Calculated properties

Compound	System	Method	Remark	net Mo GPC at 400 °C [atoms/nm²]	net Si GPC at 400 °C [atoms/nm²]
Mo(C₆H₆)₂/SiH₄/H₂ thermal ALD of MoSi₂ on Si-terminated hexagonal MoSi₂(101̄1)	doses: 10 Pa for 2 s then 100 Pa for 10 s then 100 Pa for 10 s, with 5 s purges	a mean-field microkinetic model on r2SCAN+rVV10//rev-vdW-DF2 (worse than guessing on published processes)	this model missed its lab check; the model has no sink for the precursor's carbon, so any that stays limits growth; no growth of MoSi2, with solid SiC favoured; that may be false, as this functional puts deposition too far uphill	0.096	0.19